1. bare MgO(100) surface, Si atom (in a molecule with no bond to the surface; bonded to N and 3 C; one of 2 alike) of intact adsorbed SiMe3(NHSiMe3), surface coverage 0.71 nm⁻²: r²SCAN ΔSCF on r²SCAN+rVV10 geometries (remark: not checked against measurements) core-level Si 2p3/2 binding-energy shift (relative to Si bonded to N and 3 C in gaseous SiMe3(NHSiMe3)) -0.46 eV, initial-state part of the Si 2p3/2 shift (relative to Si bonded to N and 3 C in gaseous SiMe3(NHSiMe3)) 0.30 eV, final-state (screening) part of the Si 2p3/2 shift (relative to Si bonded to N and 3 C in gaseous SiMe3(NHSiMe3)) -0.76 eV
2. cubic zinc telluride, N_{Te}-Vac_{Te} associate, charge +1, Cs symmetry, local vibrational mode: the 3rd highest of 6 found about its light atoms, mainly a stretch of Zn-N: RPBE at r²SCAN's lattice (remark: the structure may be metastable in r2SCAN; further local modes may be missing) harmonic wavenumber (64-site cell, one k-point) 460 cm-1
3. bare Cu(111), band of the antisymmetric Mo-C stretch of C bonded to Mo and O (3 modes per cell) at the reacting site after the step Mo(CO)6 → Mo(CO)5* + CO*, 0.9 nm² cell: r²SCAN+rVV10 (remark: such values missed their lab check in r2SCAN+rVV10; the product may have lower forms) harmonic wavenumber (intensity-weighted mean) 392 cm-1
4. Ir(CH2CHCHCH2)Cp adsorbed on Ir(211) precovered with 5.5 H per nm², 1.82 nm² cell: rev-vdW-DF2 net Bader charge on the adsorbate 0.26 e, work function change on adsorption -1.12 eV, highest harmonic wavenumber of the adsorbate 3158 cm-1
5. uncovered (110) surface of GeO₂ with the rutile structure, ordered monolayer of the phosphonic acid C12H27O3P (R-PO(OH)2 → RPO3H* + H*, R = dodecyl, H* on a surface anion), 4.2 molecules/nm², 3 per cell: rev-vdW-DF2 (remark: this kind of calculation missed its lab check; sensitive to the slab's thickness; not every molecule is bonded to the surface; a proton has passed between the heads, so the equation gives their average form) monolayer thickness (from the uncoated surface's top atom to the molecules', not counting H) 13.9 Å
6. HfO₂(001) (monoclinic, clean surface), F atom (in C4F4; bonded to C, and to Hf of the surface) of reacted hexafluorobutadiene (split into C4F4 (on Hf and O) and 2 × F (on Hf)), surface coverage 0.95 nm⁻²: HSE06 ΔSCF on r²SCAN+rVV10 geometries (remark: its lab check passed, but had no case like this; the surface is metastable, as it has a lower form; other products may be lower) core-level F 1s binding energy (from the vacuum level of the adsorbate-free surface, calibrated to one measured line) 691.57 eV
7. silver diffusing along a symmetric Σ3 (111)[1-10] tilt grain boundary in BCC molybdenum: DFT (PBEsol) (remark: the same calculation in r2SCAN missed its lab check) segregation energy from its most stable site in bulk Mo (negative if bound) -1.16 eV
8. Si₂Cl₆* → 2 SiCl₃* over F-covered, Si-terminated TaSi₂(10-12) at an F density of 15.7 nm⁻², simulation cell of 1.53 nm² in the surface plane: r²SCAN+rVV10//rev-vdW-DF2 (remark: the same calculation in rev-vdW-DF2 missed its lab check on clean surfaces' barriers; the layer has a lower arrangement that the search missed; the barrier may be far too high, as the path may not begin at the reactant's lowest pose; the surface itself rearranges; counts from the reactant's rearranged layer; the top may be too high, as its layer is in a higher form than the reactant's; the search may have missed a lower arrangement of the layer; may include a further rebuilding of the surface; further bonds break past the saddle) energy of the transition state relative to the gas-phase reactant 4.02 eV, energy of the transition state less that on the clean surface, both relative to the gas 3.65 eV